{"compound": "InGaZnO4", "space_group": "P2/m", "system": "vanadium atom occupying a Ga lattice site, cation-ordered structure, lowest-energy configuration for each charge state", "method": "DD-r2SCAN", "remark": "not checked against measurements", "transition level above valence band (+2/+1) [eV]": 1.78, "pressure coefficient of the transition level's height above the valence band (+2/+1) [meV/GPa]": -18, "pressure coefficient of the transition level's depth below the conduction band (+2/+1) [meV/GPa]": 41}
{"compound": "B-Ta2O5", "system": "Li atom occupying a Ta lattice site (Li_{Ta})", "method": "G0W0 from r2SCAN + r2SCAN relaxation energies", "remark": "the host's gap is unsure; the carriers probably lie mostly on the host's atoms; not converged with the cell's size; not checked against measurements", "transition level above valence band (+1/0) [eV]": 0.94, "transition level above valence band (0/-1) [eV]": 1.97}
{"compound": "α-Ge", "system": "N on a lattice site (N_{Ge}), spin state with total moment 1 μB for defect charge 0 and 0 μB for defect charge -1, metastable form of the defect at charge 0", "method": "r²SCAN", "remark": "this method missed its lab check", "transition level above valence band (0/-1) [eV]": 0.20, "transition level below conduction band (0/-1) [eV]": 0.25}
{"compound": "rock-salt MgO", "system": "Gd atom occupying a Mg lattice site (Gd_{Mg})", "method": "r2SCAN with HSE06 band edges + a polaron self-interaction correction", "remark": "the host's gap may be too narrow; this method missed its lab check; 4f levels left out", "transition level above valence band (+1/0) [eV]": 6.00, "transition level below conduction band (+1/0) [eV]": 0.53}
{"compound": "ordered Ge0.25Si0.75", "space_group": "P-4m2", "system": "K atom occupying a Si lattice site (K_{Si}), chemically ordered alloy, 2g lattice site, coordination shell of 2 Si and 2 Ge with mean radius 2.38 Å", "method": "HSE06", "remark": "may be too deep; this method missed its lab check", "transition level above valence band (+1/0) [eV]": 0.19, "transition level below conduction band (+1/0) [eV]": 0.73}
{"compound": "Cu_i in a-SiBCN:H (8% H)", "system": "average of the lowest-energy sites of the cells", "method": "r2SCAN+rVV10 on r2SCAN geometries", "remark": "not checked against measurements; the glass is a bond-switching model; the guest binds to a flaw of the glass in some cells; a charge between them is left out, as it didn't stay on the guest", "transition level above valence band (+1/-1) [eV]": 0.93}
{"compound": "Ge adatom on a freestanding 2H-WS2 monolayer", "method": "rev-vdW-DF2", "remark": "such values missed their lab check", "transition level above valence band (+2/+1) [eV]": -0.25, "transition level below conduction band (+2/+1) [eV]": 2.11, "transition level relative to the vacuum level (+2/+1) [eV]": -6.18, "transition level above valence band (+1/0) [eV]": 0.68, "transition level below conduction band (+1/0) [eV]": 1.19, "transition level relative to the vacuum level (+1/0) [eV]": -5.25}
{"compound": "α-AlF3", "space_group": "R-3c", "system": "Be on Al's site", "method": "HSE06", "remark": "a lower state may be missing; the host's gap may be too narrow; not checked against measurements", "transition level above valence band (+1/0) [eV]": 1.49, "transition level below conduction band (+1/0) [eV]": 9.04, "transition level above valence band (0/-1) [eV]": 1.86, "transition level below conduction band (0/-1) [eV]": 8.68}
{"compound": "h-BN", "system": "Sb atom occupying a B lattice site (Sb_{B})", "method": "r2SCAN+rVV10 with HSE06 band edges", "remark": "a charge may not be stable; an unsure finite-size correction; the host's gap may be too narrow", "transition level above valence band (+2/+1) [eV]": 0.17, "transition level below conduction band (+2/+1) [eV]": 5.35}
{"compound": "zinc-blende InP", "space_group": "F-43m", "system": "P vacancy defect (Vac_{P}), M_tot = 0 μ_B at q = +1, M_tot = 1 μ_B at q = 0", "method": "DD-r2SCAN", "remark": "one charge is never the lowest (negative U)", "transition level above valence band (+1/0) [eV]": 1.18, "transition level below conduction band (+1/0) [eV]": 0.30}
{"compound": "low quartz (SiO2)", "system": "N in an interstitial position (N_{i}), lowest-energy structure taken separately for each charge", "method": "r²SCAN", "remark": "not checked against measurements", "transition level above valence band (0/-1) [eV]": 3.96, "pressure coefficient of the transition level's height above the valence band (0/-1) [meV/GPa]": -80, "pressure coefficient of the transition level's depth below the conduction band (0/-1) [meV/GPa]": 173}
{"compound": "an extra Cu atom in amorphous Ge2As3Se5", "system": "mean over cells' lowest sites", "method": "r²SCAN", "remark": "not checked against measurements; a learned potential made the glass; the guest binds to a flaw of the glass in some cells; charge or spin leaves the guest in some cells; inside a band", "transition level above valence band (+2/+1) [eV]": -0.27}
{"compound": "β-Ga2O3", "space_group": "C2/m", "system": "N on O's site, in its lowest form at each charge", "method": "DD-r2SCAN", "remark": "not checked against measurements", "transition level above valence band (+1/0) [eV]": 2.01, "pressure coefficient of the transition level's height above the valence band (+1/0) [meV/GPa]": -8, "pressure coefficient of the transition level's depth below the conduction band (+1/0) [meV/GPa]": 53}
{"compound": "an adatom of H on free-standing monolayer PdSe2 (pentagonal)", "method": "r2SCAN+rVV10", "remark": "such values missed their lab check", "transition level above valence band (+1/0) [eV]": 0.28, "transition level below conduction band (+1/0) [eV]": 1.33, "transition level relative to the vacuum level (+1/0) [eV]": -5.34, "transition level above valence band (0/-1) [eV]": 1.04, "transition level below conduction band (0/-1) [eV]": 0.57, "transition level relative to the vacuum level (0/-1) [eV]": -4.57}
{"compound": "Te-I", "system": "Mo in an interstitial position (Mo_{i})", "method": "r2SCAN+rVV10 with HSE06 band edges", "remark": "an unsure finite-size correction; a lower state may be missing; spin-orbit coupling matters here, and is left out; less sure for a partly filled d or f shell; a charge may not be stable; this method missed its lab check", "transition level above valence band (+3/+2) [eV]": 0.07, "transition level below conduction band (+3/+2) [eV]": 0.55, "transition level above valence band (+2/+1) [eV]": 0.27, "transition level below conduction band (+2/+1) [eV]": 0.35, "transition level above valence band (+1/0) [eV]": 0.36, "transition level below conduction band (+1/0) [eV]": 0.25}
{"compound": "W adatom, Se side, on free-standing monolayer Janus 2H-WSSe", "method": "rev-vdW-DF2", "remark": "the same atoms are lower as another defect; such values missed their lab check", "transition level above valence band (0/-1) [eV]": 1.71, "transition level below conduction band (0/-1) [eV]": 0.03, "transition level relative to the vacuum level (0/-1) [eV]": -3.93}